With HISS, we obtain for the (110) facet of tetragonal Al2CS (space group #122) (7.1 Å film) an E_vac − E_CBM of 3.29 eV.
Calculations on tetragonal CuHfP2 (space group #129) with DFT-PBEsol yield a D(E) averaged from about 0.2 eV below to about 0.2 eV above EF of 0.305 states/eV per atom, a Voigt–Reuss–Hill shear modulus of 73.87 GPa, an E_VRH of 191.1 GPa, an elastic modulus C11 of 249.8 GPa, an elastic modulus C12 of 111.8 GPa and an elastic modulus C13 of 108.4 GPa.
Calculations on cubic Ni7SiAl8 (space group #227) (far pair) with TM yield a D(E) averaged from about 0.4 eV below to about 0.4 eV above EF of 0.341 states/eV per atom.
With HSE06+D3(BJ), we obtain for a sheet of Hf2Sn3S9Se (space group Cm) (1 layer) a valence band maximum below the vacuum level of 6.93 eV.
With HSE12, we obtain for the (001) facet of monoclinic Rb2Te5 (space group #12) (15.3 Å film) a computed electronic band gap of 1.12 eV.
With DFT-HSE06, we obtain for hexagonal ZrCuGa (space group #187) a D(E) averaged from about 0.4 eV below to about 0.4 eV above EF of 0.314 states/eV per atom.
With r2SCAN+SOC, we obtain for the (110) facet of cubic ScAgZnAl (space group #216) (6.8 Å film) a surface energy per unit area of 1.26 J/m².
Calculations on the (10-11) facet of rhombohedral W7Ni6 (space group #166) (12.2 Å film) with DFT-PBEsol yield a surface energy per unit area of 3.31 J/m².
Calculations on the (0001) facet of hexagonal Nb3Se4 (space group #176) (3.4 Å film) with DFT-PBEsol yield a D(E) averaged from about 0.2 eV below to about 0.2 eV above EF of 0.927 states/eV per atom.
With DFT-HSE06, we obtain for calcium at the samarium position (Ca_{Sm}) in tetragonal SmAu2Si2 (space group #139) (1 in 5) a D(E) averaged from about 0.4 eV below to about 0.4 eV above EF of 0.410 states/eV per atom, a spin polarisation near the Fermi level of 41.68 %, a M_tot per cell of 22.85 Bohr magnetons and a largest atomic spin magnetic moment of 5.639 Bohr magnetons.
With DFT-r2SCAN, we obtain for a neutral gallium-site vacancy (V_{Ga}) (site 4 of 5) in monoclinic In2Ga5P4As3 (space group #8) (28-atom cell, from the pure elements) a formation enthalpy of 4.40 eV.
With DFT-HSE06, we obtain for tetragonal InAl4P5 (space group #82) a computed Eg (direct) of 2.798 eV and a hole effective mass (harmonic mean over directions) of 0.325 m0.
With DFT-HSE06, we obtain for monoclinic Y3Sc3P2As3Sb (space group #8) a heat of formation of -1.61 eV atom⁻¹.
Calculations on monoclinic RhSbSe4 (space group #12) with r2SCAN+D3(BJ) yield a cell volume per atom of 23.5 A^3/atom.
Calculations on neutral antisite selenium on the mercury sublattice (Se_{Hg}) in triclinic HgGa2Se3Te (space group #1) (35-atom cell, from the pure elements) with DFT-r2SCAN yield a formation enthalpy of 1.75 eV.
With DFT-PBEsol, we obtain for iridium at the gallium position (Ir_{Ga}) in tetragonal Ga2S2Te (space group #109) (1 in 12) a unit-cell edge length a of 7.016 angstrom, a lattice parameter c of 10.05 angstrom, an average distance from the dopant site to its 4 nearest neighbors of 2.347 angstrom and a change in cell volume per atom of -1.946 %.
With r2SCAN+D3(BJ), we obtain for a two-dimensional crystal of monoclinic Hf3ZrS2Se6 (space group #6) (1 layer) an E_vac − E_CBM of 5.05 eV.
With DFT (LDA), we obtain for hexagonal Hf6MnP2 (space group #189) (remark: doubtful: it includes the strain energy of another functional's geometry) a heat of formation of -0.76 eV atom⁻¹.
With DFT-r2SCAN, we obtain for copper at the indium position (Cu_{In}) in monoclinic InNbO4 (space group #13) (12.5% Cu) a M_tot per cell of 2 Bohr magnetons and a largest atomic spin magnetic moment of 1.028 Bohr magnetons.
Calculations on Au3Ag9Sn4 (space group P3m1) with WC yield a D(E) averaged from about 0.4 eV below to about 0.4 eV above EF of 0.350 states/eV per atom.
With DFT-HSE06, we obtain for the (11-20) surface of Sr2CuO2Br (space group R-3m) (8.0 Å film) a computed Eg (direct) of 3.011 eV.
With DFT-r2SCAN, we obtain for a neutral yttrium-site vacancy (V_{Y}) in cubic CaYAgAl (space group #216) (32-atom cell) a mean outward relaxation of the nearest neighbours around the defect of 0.122 angstrom and a maximum host-atom displacement of 0.174 angstrom.
With DFT-PBEsol, we obtain for a neutral oxygen-site vacancy (V_{O}) in trigonal BaInTeO6 (space group #149) (27-atom cell) a D(E) averaged from about 0.4 eV below to about 0.4 eV above EF of 0.568 states/eV per atom.
With PET-MAD-S 1.6 (machine-learned potential), we obtain for RaPtBr5Cl (space group Cm) a heat of formation of -1.33 eV atom⁻¹.